First-principles data

crystal & space group & method & perceptual lightness L* & CIELAB a* & b* coordinate in CIELAB colour space & chroma C* \\
\hline
YNiGaAl3 & Cmcm & DFT (r2SCAN) & 80 & 1 & 0.00 & 1 \\
monoclinic Rh1 Se4 & P2_1/c & r2SCAN+rVV10 & 73 & -4 & 2 & 4 \\